Computed values

Within r2SCAN meta-GGA, a Zn atom (bonded to 3 O and 1 H; to 4 O without the defect; 1.71 Å from the defect) at an O vacancy holding one H (charge +1; as H on metal; the missing O was bonded to 1 In, 1 Ga and 2 Zn; nearest metals Ga at 1.9 Å, Zn at 2.1 Å, Zn at 2.5 Å, In at 2.6 Å and Ga at 3.5 Å) in amorphous InGaZnO4 (cooled at 3 K/ps) (remark: such values missed their lab check; a learned potential made the glass) is found to have a ⁶⁷Zn quadrupole coupling C_Q (eQV_zz/h) of 13.4 MHz and a quadrupolar asymmetry of 0.64.
Within HSE06 on r2SCAN geometries, a Zn atom (bonded to 4 O; 2.47 Å from the defect) at interstitial H (charge +1; as a hydroxyl; nearest metals Zn at 2.3 Å, Zn at 2.4 Å, Zn at 2.5 Å, Zn at 2.6 Å and In at 2.7 Å) in amorphous In-Ga-Zn oxide (In:Ga:Zn = 1:1:4) (remark: such values missed their lab check; a learned potential made the glass) is found to have a ⁶⁷Zn quadrupole coupling C_Q (eQV_zz/h) of -18.7 MHz.
A Zn atom (bonded to 4 O; 3.88 Å from the defect) at an O vacancy (charge 0; the missing O was bonded to 4 In; nearest metals In at 1.7 Å, In at 1.9 Å, In at 2.4 Å, In at 2.7 Å and In at 3.6 Å) in amorphous 2:1:1 indium-gallium-zinc oxide was studied in r2SCAN meta-GGA (remark: such values missed their lab check; a learned potential made the glass), where its ⁶⁷Zn quadrupole coupling C_Q (eQV_zz/h) equals -14.7 MHz and its quadrupolar asymmetry equals 0.66.
Within LAK on r2SCAN geometries, a Zn atom (bonded to 5 O; 3.66 Å from the defect) at interstitial H (charge -1; as H on metal; nearest metals Zn at 1.7 Å, Zn at 1.7 Å, Ga at 2.6 Å, Zn at 2.7 Å and Ga at 3.0 Å) in amorphous 1:3:6 indium-gallium-zinc oxide (remark: such values missed their lab check; a learned potential made the glass; usually not the lowest form at this charge) is found to have a ⁶⁷Zn quadrupole coupling C_Q (eQV_zz/h) of -20.9 MHz.
A Zn atom (bonded to 4 O; 3.09 Å from the defect) at an O vacancy holding one H (charge -1; as H on metal; the missing O was bonded to 1 In and 3 Zn; nearest metals In at 1.4 Å, Zn at 1.8 Å, Zn at 2.1 Å, Zn at 2.7 Å and Zn at 3.3 Å) in In-Zn-O in the amorphous phase (In:Zn at. ratio 1:3) was studied in r2SCAN meta-GGA (remark: such values missed their lab check; a learned potential made the glass; it may ionize in a larger cell; metals trap two of the electrons, and in HSE06 such forms are almost never as stable as charge +1), where its ⁶⁷Zn quadrupole coupling C_Q (eQV_zz/h) equals -25.6 MHz and its quadrupolar asymmetry equals 0.68.
Within HSE06 on r2SCAN geometries, a Zn atom (bonded to 3 O; to 4 O without the defect; 1.67 Å from the defect) at an O vacancy (charge 0; the missing O was bonded to 1 In, 1 Ga and 1 Zn; nearest metals Zn at 1.7 Å, In at 1.8 Å, Ga at 2.4 Å, Zn at 2.9 Å and In at 3.2 Å) in amorphous In-Ga-Zn oxide (In:Ga:Zn = 2:1:2) (remark: such values missed their lab check; a learned potential made the glass) is found to have a ⁶⁷Zn quadrupole coupling C_Q (eQV_zz/h) of -13.9 MHz.
A Zn atom (bonded to 4 O; 3.03 Å from the defect) at an O vacancy (charge +2; the missing O was bonded to 4 Zn; nearest metals Zn at 1.7 Å, Zn at 2.1 Å, Zn at 2.9 Å, Zn at 2.9 Å and Zn at 3.0 Å) in In-Zn-O in the amorphous phase (In:Zn at. ratio 1:5) was studied in LAK on r2SCAN geometries (remark: such values missed their lab check; a learned potential made the glass), where its ⁶⁷Zn quadrupole coupling C_Q (eQV_zz/h) equals -13.8 MHz.
Within HSE06 on r2SCAN geometries, a Zn atom (bonded to 4 O; 3.87 Å from the defect) at an O vacancy holding two H (charge 0; as two H on metals; the missing O was bonded to 2 In and 1 Zn; nearest metals In at 2.1 Å, In at 2.1 Å, Zn at 2.2 Å, In at 3.2 Å and Zn at 3.2 Å) in amorphous In-Ga-Zn oxide (In:Ga:Zn = 5:1:3) (remark: such values missed their lab check; a learned potential made the glass) is found to have a ⁶⁷Zn quadrupole coupling C_Q (eQV_zz/h) of -31.6 MHz.
Within HSE06 on r2SCAN geometries, a Zn atom (bonded to 4 O at 1.87 to 2.03 Å) in amorphous 4:2:3 indium-gallium-zinc oxide (sample 3, generated by quenching, no defect introduced) (remark: such values missed their lab check; a learned potential made the glass) is found to have a ⁶⁷Zn quadrupole coupling C_Q (eQV_zz/h) of -17.9 MHz.
Within HSE06 on r2SCAN geometries, a Zn atom (bonded to 4 O at 1.95 to 2.10 Å) in Ga-Zn-O in the amorphous phase (Ga:Zn at. ratio 1:5) (sample 1, generated by quenching, no defect introduced) (remark: such values missed their lab check; a learned potential made the glass) is found to have a ⁶⁷Zn quadrupole coupling C_Q (eQV_zz/h) of 18.2 MHz.
Within LAK on r2SCAN geometries, a Zn atom (bonded to 4 O; 2.66 Å from the defect) at an O vacancy (charge +2; the missing O was bonded to 1 In and 2 Ga; nearest metals Ga at 2.0 Å, In at 2.1 Å, Ga at 2.3 Å, Zn at 2.7 Å and In at 3.4 Å) in amorphous In-Ga-Zn oxide (In:Ga:Zn = 3:1:1) (remark: such values missed their lab check; a learned potential made the glass) is found to have a ⁶⁷Zn quadrupole coupling C_Q (eQV_zz/h) of -15.2 MHz.
A Zn atom (bonded to 4 O; 3.15 Å from the defect) at an O vacancy (charge 0; the missing O was bonded to 2 Ga and 1 Zn; nearest metals Ga at 1.6 Å, Ga at 1.6 Å, Zn at 2.4 Å, Zn at 3.2 Å and Zn at 3.6 Å) in amorphous 1:1:2 indium-gallium-zinc oxide was studied in LAK on r2SCAN geometries (remark: such values missed their lab check; a learned potential made the glass), where its ⁶⁷Zn quadrupole coupling C_Q (eQV_zz/h) equals -16.2 MHz.
A Zn atom (neighbours O at 1.90, 1.92 and 2.00 Å; H at 1.76 Å; nearest metal Zn at 3.13 Å; 1.76 Å from the defect) at an O vacancy holding one H (charge +1; as H on metal; the missing O was bonded to 3 In and 1 Zn; nearest metals Zn at 2.2 Å, In at 2.2 Å, In at 2.3 Å, In at 2.3 Å and Zn at 3.4 Å) in In-Zn-O in the amorphous phase (In:Zn at. ratio 2:1) was studied in HSE06 on r2SCAN geometries (remark: such values missed their lab check; a learned potential made the glass; the sign means little, as η is near 1), where its ⁶⁷Zn quadrupole coupling C_Q (eQV_zz/h) equals 21.5 MHz and its quadrupolar asymmetry equals 0.97.
A Zn atom (bonded to 4 O; 3.98 Å from the defect) at an O vacancy holding two H (charge +2; as one H on metal and a hydroxyl; the missing O was bonded to 4 In; nearest metals In at 2.0 Å, In at 2.2 Å, In at 2.3 Å, In at 2.5 Å and Ga at 3.5 Å) in amorphous 3:1:2 indium-gallium-zinc oxide was studied in r2SCAN meta-GGA (remark: such values missed their lab check; a learned potential made the glass; includes a lasting rearrangement of the glass), where its ⁶⁷Zn quadrupole coupling C_Q (eQV_zz/h) equals -26.5 MHz and its quadrupolar asymmetry equals 0.42.
A Zn atom (bonded to 4 O; 2.80 Å from the defect) at interstitial H (charge -1; as a hydroxyl; nearest metals Zn at 2.3 Å, Zn at 2.4 Å, Zn at 2.8 Å, Zn at 2.8 Å and In at 2.8 Å) in amorphous 5:1:6 indium-gallium-zinc oxide was studied in r2SCAN meta-GGA (remark: such values missed their lab check; a learned potential made the glass; it may ionize in a larger cell; metals trap two of the electrons, and in HSE06 such forms are almost never as stable as charge +1; includes a lasting rearrangement of the glass), where its ⁶⁷Zn quadrupole coupling C_Q (eQV_zz/h) equals 22.4 MHz and its quadrupolar asymmetry equals 0.22.
A Zn atom (bonded to 4 O; 3.97 Å from the defect) at interstitial H (charge -1; as H on metal; nearest metals Zn at 1.6 Å, In at 1.8 Å, In at 3.0 Å, Ga at 3.2 Å and In at 3.2 Å) in amorphous 4:1:1 indium-gallium-zinc oxide was studied in LAK on r2SCAN geometries (remark: such values missed their lab check; a learned potential made the glass; usually not the lowest form at this charge), where its ⁶⁷Zn quadrupole coupling C_Q (eQV_zz/h) equals -16.1 MHz.